Calculated properties

(10$\bar{1}$4) MnCl$_{2}$, reaction Mn(NH3)* + NH3(g) → Mn(NH3)2* at a top Mn atom (originally bonded to 5 Cl), surface unit cell of 1.58 nm² / RPBE//r2SCAN+rVV10 (remark: not checked against measurements) / reaction energy of the ligand uptake step: -0.32 eV
otherwise unpassivated Si(001)-(2×1) with Ge in the topmost layer, reaction GeH2* → Ge* + H2(g) (elimination from an adsorbed fragment; the group's H leaves with one of its own H atoms) bridging neighbouring atoms of two dimers in one row (Ge and Ge), surface cell area 2.36 nm² / r2SCAN+rVV10 (remark: other bonds change too; the surface rearranged as it relaxed) / E$_{ZPE}$(TS) − E$_{ZPE}$(initial state): -0.09 eV / zero-point energy correction to the reaction energy to the separated products: -0.12 eV
clean Ir(111), surface Ir atom (bonded to H and 9 Ir; level with the adsorbate-free surface's top heavy atom; one of 2 alike) beside reacted Si2H6 (split into H2Si2 (on Ir) and 4 × H (on Ir)), coverage 0.98 × 10¹⁴ cm⁻² / r2SCAN+rVV10 (remark: other products may be lower) / Ir-H bond distance: 1.95 Å / shortest Ir–Ir bond length: 2.62 Å / longest Ir–Ir bond length: 2.76 Å
bare α-Al2O3(0001), surface Al atom (bonded to 3 O, and to Cl of the adsorbate; 0.2 Å above the adsorbate-free surface's top heavy atom; one of 3 alike) beside reacted SiHCl3 (split into Cl2HSi (on Al and O) and Cl (on Al)), coverage 0.73 per nm² / r2SCAN ΔSCF on r2SCAN+rVV10 geometries (remark: its lab check passed, but had no case like this; other products may be lower) / ΔBE(Al 2p3/2) vs. the substrate peak: 0.27 eV / initial-state contribution to the substrate-referenced aluminum 2p3/2 binding-energy shift: -0.03 eV / screening component of the substrate-referenced aluminum 2p3/2 binding-energy shift: 0.30 eV
a-In-Zn-O (cation ratio In:Zn = 1:5), O atom (of a hydroxyl; neighbours Zn at 2.00 Å (which has 5 O), Zn at 2.00 Å (4 O), Zn at 2.02 Å (4 O); H at 1.022 Å; 1.02 Å from the defect) at interstitial H (charge +1; as a hydroxyl; nearest metals Zn at 2.4 Å, Zn at 2.4 Å, Zn at 2.4 Å, Zn at 2.5 Å and Zn at 2.5 Å) / r2SCAN ΔSCF (remark: a learned potential made the glass; without the cell's charged background, about 0.2 eV higher per unit of positive charge) / ΔBE(O 1s) relative to the O mean in the defect-free film: 1.37 eV
TiO$_{2}$ (anatase, 8 f.u.) with 2 of the Ti sites occupied by Ca and 2 of the O sites vacant, most stable of the configurations tested, unstressed / HSE06 on r2SCAN+rVV10 geometries (remark: the same calculation in r2SCAN+rVV10 missed its lab check; the rutile cell is probably only metastable; the rutile cell is partly reconstructed; the anatase cell is probably only metastable; the anatase cell is partly reconstructed; these methods wrongly put other TiO2 phases below rutile) / total-energy difference (this phase minus rutile): -214.0 meV per formula unit
clean Ru(0001), reaction HfCl4 → HfCl3* + Cl* at a full inhibitor layer of trimethylamine (bound by NMe3 → C3H8N* + ½ H2; 3.2 per nm²), 10 Pa gas pressure, 1.57 nm² cell / transition-state theory on optB88-vdW//r2SCAN+rVV10 (remark: not checked against measurements; from a constrained structure, not a true saddle; the inhibitors move aside, over an unknown barrier; the top may be a constrained point on the way into the layer; with estimated vibrations) / base-10 logarithm of the per-site net rate in s⁻¹ at 150 °C, assuming no competing reactions: 3.2 / base-10 logarithm of the per-site net rate in s⁻¹ at 250 °C, assuming no competing reactions: 2.2 / base-10 logarithm of the per-site net rate in s⁻¹ at 350 °C, assuming no competing reactions: 0.1
bare Mo(110), ordered monolayer of the alkyne C12H5F17 (R-C≡CH → RCC* + ½ H2, R = 1H,1H,2H,2H-perfluorodecyl), 2.38 molecules per nm², 1 per cell / rev-vdW-DF2 (remark: not checked against measurements) / SAM formation energy per molecule vs the unfunctionalized surface and gas-phase precursor (negative if exothermic): -4.11 eV / ΔE$_{rxn}$ per unit area (vs uncoated surface + gas, negative if exothermic): -9.8 eV/nm² / work function of the bare surface: 4.83 eV
O_i in a melt-quenched a-InGaZnO$_{4}$ model, dT/dt = -3 K/ps during the quench, site hosting a peroxide anion at net defect charge 0, cation–O distances 2.02 Å (Ga) and 2.22 Å (In) for one atom, 2.16 and 2.24 Å (both In) for the other / r2SCAN (remark: a learned potential made the glass; not checked against measurements, and a related check on crystals missed; a single hole may be bound too weakly; one site in one model) / effective correlation energy U: -0.20 eV
an adlayer of atomic I on Al-terminated θ-CuAl2(001), 1.46 nm² cell / rev-vdW-DF2 (remark: not checked against measurements; the surface itself rearranges) / average formation energy per adsorbed species at 7.5 per square nanometre, relative to I2 in the gas phase: -1.41 eV / average formation energy per adsorbed species at 8.2 per square nanometre, relative to I2 in the gas phase: -1.35 eV
interstitial O in amorphous In-Ga-Zn oxide (In:Ga:Zn = 2:3:1), mean over sites / HSE06 (relaxed in HSE06) (remark: a learned potential made the glass; not checked against measurements, and a related check on crystals missed) / effective correlation energy U: -0.77 eV
amorphous HfO$_{2}$ surface bearing 6.7 OH groups per nm², reaction O-H* + HfCp2Cl2 → O-Hf(C5H5)Cl2* + CpH (HfCp2Cl2 = dichlorobis(cyclopentadienyl)hafnium) at a full inhibitor layer of (dimethylamino)trimethylsilane (bound by SiMe3(NMe2) + H* → SiC3H9* + C2H7N; 2.5 per nm²), 10 Pa gas pressure, 1.19 nm² cell / transition-state theory on r2SCAN+rVV10 (remark: not checked against measurements; from a constrained structure, not a true saddle; one patch of a glass that a learned potential made; with estimated vibrations) / log10(A / s⁻¹) for the reaction from the adsorbed state at 250 °C: 11.6 / decadic logarithm of the rate coefficient in s⁻¹ for reaction out of the adsorbed state at 250 °C: -15.5
Ru(0001)/RuAl(110) contact with hcp Ru below and CsCl-type RuAl above, bottom-up, matched 15:8 in-plane cells, ≤ 2% lattice strain, aligned close-packed directions / r2SCAN (remark: this method missed its lab check; an idealized interface; it has moments that may be an artifact) / work of adhesion between lower ruthenium and upper RuAl: 4.70 J m-2
β-Si$_{3}$N$_{4}$(0001) with 6.0 × 10¹⁴ cm⁻² OH and 6.0 × 10¹⁴ cm⁻² NH, reaction O-H* + HfCl4 → O-HfCl3* + HCl at a full inhibitor layer of bis(dimethylamino)dimethylsilane (bound by SiMe2(NMe2)2 + H* → SiC4H12N* + C2H7N; 2.0 per nm²), 10 Pa gas pressure, 1.50 nm² cell / transition-state theory on ωB97M-V//r2SCAN+rVV10 (remark: not checked against measurements; the slab has a lower form; with estimated vibrations) / base-10 logarithm of the per-site net rate in s⁻¹ at 150 °C, assuming no competing reactions: -5.6 / base-10 logarithm of the per-site net rate in s⁻¹ at 250 °C, assuming no competing reactions: -4.7 / base-10 logarithm of the per-site net rate in s⁻¹ at 350 °C, assuming no competing reactions: -4.1
an O vacancy near the interface of amorphous Al2O3 on amorphous In3GaZn2O8, 1.2 Å into the amorphous Al2O3 from interface 1, at a site bonded to 3 Al, Fermi level at the VBM of amorphous In3GaZn2O8, against O2 molecules / HISS (remark: one site in one model; not checked against measurements) / formation energy for a defect charge of +1: 3.69 eV / formation energy for a defect charge of 0: 7.19 eV
dinickel silicide (Ni$_{2}$Si) (space group Pnma), random vacancies on the Si sublattice, 6.2 defects per 100 lattice sites, i.e. 19% of the Si sublattice / LDA on PBEsol geometries / density of states at the Fermi level: 0.51 states/(eV atom)